{"formula": "bare TiN(100)", "case": "(ethylcyclopentadienyl)(pyrrolyl)ruthenium adsorbed on a full inhibitor layer of acetylacetone (enol) (bound by Hacac → C5H7O2* + ½ H2; 3.4 per nm²), 1.78 nm² cell", "xc": "optB88-vdW//r2SCAN+rVV10", "remark": "not checked against measurements; its electronic state is in doubt", "molecular adsorption energy (negative if bound) [eV]": -0.73}